Simulation summary

tetragonal PbCsI2Br [P4/mmm] | DFT (LDA) (remark: doubtful) | ΔE relative to Pmmm 5.74 meV per atom
tetragonal Pb2SSe [P4/mmm] | DFT-PBE | ΔE relative to Pmmm 2.55 meV per atom
hexagonal AlCu3 [P63/mmc] | EAM (force field) | ΔE relative to Pmmm -26.93 meV per atom